{"formula": "La2Ga3Si2", "sg": "C2/m, #12", "xc": "r²SCAN", "states at the Fermi level [per eV per atom]": 0.34}
{"formula": "Tl2U3OsO12", "sg": "Cm, #8", "xc": "r²SCAN", "states at the Fermi level [per eV per atom]": 0.52}